Computed values

- La2GaSbO7 (No. 74): r²SCAN crystal density 6.59 g/cm³, E_hull (compound itself excluded from the hull) 22 meV atom⁻¹, atomisation energy per atom 5.75 eV atom⁻¹
- Ca4SbBr5 (No. 65): r2SCAN+rVV10 crystal density 3.50 g/cm³, E_hull (compound itself excluded from the hull) 33 meV atom⁻¹, atomisation energy per atom 3.92 eV atom⁻¹
- AcTiO3 (No. 62): r²SCAN crystal density 8.30 g/cm³, E_hull (compound itself excluded from the hull) -28 meV atom⁻¹, atomisation energy per atom 6.84 eV atom⁻¹
- Li2Nb5Pd (No. 65): r²SCAN crystal density 7.11 g/cm³, E_hull (compound itself excluded from the hull) 122 meV atom⁻¹, total DOS at the Fermi energy 0.80 per eV per atom
- γ-BiB3O6 (No. 14): r²SCAN crystal density 6.17 g/cm³, E_hull (compound itself excluded from the hull) -14 meV atom⁻¹, atomisation energy per atom 6.09 eV atom⁻¹ [observed: BiB3O6 (α, C2): density = 5.033 g/cm³ (single crystal)]
- Hg3In6P5S4 (No. 119): r2SCAN+rVV10 crystal density 5.59 g/cm³, E_hull (compound itself excluded from the hull) 112 meV atom⁻¹, atomisation energy per atom 2.98 eV atom⁻¹, total DOS at the Fermi energy 0.18 per eV per atom
- FeNiAs6 (Pn-3): r²SCAN crystal density 6.70 g/cm³, E_hull (compound itself excluded from the hull) -47 meV atom⁻¹, atomisation energy per atom 3.53 eV atom⁻¹, total DOS at the Fermi energy 0.01 per eV per atom
- ScMn3Co4Sb4 (No. 215): r²SCAN crystal density 7.39 g/cm³, E_hull (compound itself excluded from the hull) 56 meV atom⁻¹, atomisation energy per atom 3.85 eV atom⁻¹, total DOS at the Fermi energy 0.22 per eV per atom
- CuInSe2 (No. 115): r²SCAN crystal density 5.68 g/cm³, E_hull (compound itself excluded from the hull) -34 meV atom⁻¹, atomisation energy per atom 3.39 eV atom⁻¹ [observed: CuInSe2 (I-42d): cohesive energy = 3.239 eV per atom (mass spectrometry); CuInSe2 (chalcopyrite, I-42d): density = 5.77 g/cm³]
- Mg3V2O7(OH)2 (No. 164): r2SCAN+U crystal density 2.46 g/cm³
- InPCl8 (I-4): r2SCAN+rVV10 crystal density 2.39 g/cm³, E_hull (compound itself excluded from the hull) 12 meV atom⁻¹, atomisation energy per atom 2.74 eV atom⁻¹
- Ti3NbB3O13 (R3): r²SCAN crystal density 4.01 g/cm³, E_hull (compound itself excluded from the hull) 101 meV atom⁻¹, atomisation energy per atom 6.67 eV atom⁻¹